| Formula | Space group | System | Functional | Result |
|---|---|---|---|---|
| aluminium | P6/mmm | - | N12-SX | density of states within about 0.2 eV of the Fermi level 0.389 states/eV per atom; mean Fermi velocity 14.49 10⁵ m/s |
| gold germanide (Au₇Ge) | Fm3̄m | - | r2SCAN+rVV10 | density of states within about 0.2 eV of the Fermi level 0.259 states/eV per atom |
| intermetallic Ta₂V₃Nb | R3̄m | - | DFT-PBEsol | density of states within about 0.2 eV of the Fermi level 1.174 states/eV per atom; shear modulus (Hill average) 57.35 GPa; Young's modulus (Hill average) 157.4 GPa; elastic constant C11 281.2 GPa; elastic constant C12 169.8 GPa; elastic constant C13 164.9 GPa |
| intermetallic SrPdAg₄ | P6̄m2 | - | SCAN+rVV10 | density of states within about 0.2 eV of the Fermi level 0.269 states/eV per atom |
| intermetallic Hg₄LaCd | P4/mmm | - | hybrid DFT (HSE06) | density of states within about 0.2 eV of the Fermi level 0.489 states/eV per atom |
| intermetallic LuTi₂Ga₄ | I4/mmm | +3.6% uniaxial strain along [001] | rMS-RPBEl | density of states within about 0.2 eV of the Fermi level 0.824 states/eV per atom; energy relative to the unstrained cell 10.96 meV/atom; uniaxial stress, positive in tension 4.731 GPa |
| intermetallic Mo₃In | Cmmm | - | hybrid DFT (HSE06) | density of states within about 0.2 eV of the Fermi level 0.495 states/eV per atom; mean Fermi velocity 5.724 10⁵ m/s |
| intermetallic Cd₂Zr₂Zn | I4/mmm | - | hybrid DFT (HSE06) | density of states within about 0.2 eV of the Fermi level 0.550 states/eV per atom |